Computed values

PtNi3Si4 (Pm), -1.6% biaxial strain parallel to (001) by DFT-PBEsol => longest distance from Ni to its first shell of neighbours 2.842 Å, strain normal to the (001) plane 1.716 %
Zr2CoNiSi4 (Pm), -0.75% biaxial strain parallel to (001) by DFT-PBEsol => longest distance from Ni to its first shell of neighbours 2.582 Å, strain normal to the (001) plane 0.600 %
NiCo2B (Pnma), +1.5% biaxial strain parallel to (001) by DFT-PBEsol => longest distance from Ni to its first shell of neighbours 2.048 Å, strain normal to the (001) plane -1.610 %
FeCoNi2 (Pmm2), +1.2% biaxial strain in the (100) plane by DFT-PBEsol => longest distance from Ni to its first shell of neighbours 2.522 Å, strain normal to the (100) plane -1.435 %
ordered NiGe0.5Si0.5 (P21/m), -2% biaxial strain parallel to (001) by DFT-PBEsol => longest distance from Ni to its first shell of neighbours 2.830 Å, strain normal to the (001) plane 2.264 %
PtNiSi2 (Pmn21), uniaxial [010] strain of -3% by DFT-PBEsol => longest distance from Ni to its first shell of neighbours 2.824 Å, mean transverse strain 1.062 %
Ni2GaBi (Pmn21), +1.6% biaxial strain parallel to (001) by DFT-PBE => longest distance from Ni to its first shell of neighbours 3.106 Å, strain normal to the (001) plane -1.716 %
PtNi3GeSi3 (Pm), at 4 GPa by DFT-PBEsol => longest distance from Ni to its first shell of neighbours 2.789 Å, change in volume -2.120 %
CoNi4Si10 (Immm), -2% biaxial strain parallel to (100) by DFT-PBEsol => longest distance from Ni to its first shell of neighbours 2.327 Å, strain normal to the (100) plane 1.800 %
Ru3Ni (Immm) by DFT-PBEsol => longest distance from Ni to its first shell of neighbours 2.749 Å
ordered NiGe0.25Si0.75 (Pm), +1.2% biaxial strain parallel to (001) by DFT-PBEsol => longest distance from Ni to its first shell of neighbours 2.803 Å, strain normal to the (001) plane -1.357 %
NiPt3Si4 (Pm), -1.2% biaxial strain parallel to (001) by DFT-PBE => longest distance from Ni to its first shell of neighbours 2.889 Å, strain normal to the (001) plane 1.252 %